Simulation summary

PET-OMat-S (machine-learned potential) run on tetragonal Ti2Ni3Al (P4/mmm, no. 123) finished: polycrystalline shear modulus in the Voigt-Reuss-Hill approximation = 29.30 GPa, polycrystalline Young's modulus (Hill) = 82.58 GPa, C11 = 156.0 GPa, C12 = 147.2 GPa, C13 = 145.4 GPa, C33 = 187.2 GPa
PBEsol run on rhombohedral ordered Mg0.25Zn0.75S0.25Te0.75 (R3m, no. 160) finished: formation enthalpy = -0.57 eV/atom
SevenNet-l3i5 (machine-learned potential) run on monoclinic NaLuAs2O7 (C2, no. 5) (remark: without LO-TO splitting) finished: maximum zone-center phonon frequency (no LO-TO splitting) = 873 1/cm
r2SCAN run on Zr2InN (P63/mmc), +1% biaxial strain in the (11-20) plane finished: cell volume per atom = 17.7 Å3/atom